First-principles data

We ran HSE06 on a Re interstitial (Re_i) in silicon-I (charge 0, spin 1/2, about D2 symmetry, nucleus: Si with 4 Si at 2.32 to 2.39 Å and 1 Re at 2.45 Å, 2.45 Å from the atom with the most spin, mean of 4 alike) (remark: sensitive to the k-mesh; the isotropic part lacks core polarization) and found that its ²⁹Si isotropic hf coupling (A_xx + A_yy + A_zz)/3 is -8.90 MHz and its anisotropic part b of the silicon-29 hyperfine interaction (where A∥ = a + 2b) is -9.88 MHz.